DFT results

| formula | space group | case | measured | functional | calculated energy gap [eV] |
|---|---|---|---|---|---|
| Hf2PdN | P63/mmc, hexagonal | - | - | HISS | 0.00 |
| Y2Mn2Ga | Cmmm | - | - | LDA | 0.00 |
| MgCuCd2Se4 | I-42m | - | - | BEEF-vdW | 0.00 |
| H2AlCl5 | P1, triclinic | - | - | rVV10 | 4.84 |
| VCoGa2 | P4/mmm, tetragonal | - | - | HISS | 0.00 |
| 8H-zinc sulfide | - | - | band gap 3.83 eV (8H) | HSE06 | 3.40 |
| Cd3ZnSe3Te | Cm, monoclinic | under 1.5 GPa | - | TASK | 1.84 |
| Cd3Hg2Te5 | I-4m2, tetragonal | - | - | HSE06 | 0.80 |